Calculated properties

When La3CuGe3 [#44] ((001)-plane biaxial strain: -3%, cell clamped out of plane) is calculated with DFT (r2SCAN), the wavenumber of the lowest-lying optical phonon at the Brillouin zone centre (negative if imaginary) is 55.26 cm^-1.
We ran SevenNet-l3i5+D3(BJ) (machine-learned potential) on ordered Sr0.75Ba0.25S [#221] and found that its wavenumber of the lowest-lying optical phonon at the Brillouin zone centre (negative if imaginary) is 62.12 cm^-1.
When MoAu [#11] is calculated with PET-OMAD-S (machine-learned potential), the wavenumber of the lowest-lying optical phonon at the Brillouin zone centre (negative if imaginary) is 72.34 cm^-1.
When ZnN2F2 [#12] (external pressure of 2 GPa) is calculated with r²SCAN+D3(BJ), the wavenumber of the lowest-lying optical phonon at the Brillouin zone centre (negative if imaginary) is 78.92 cm^-1.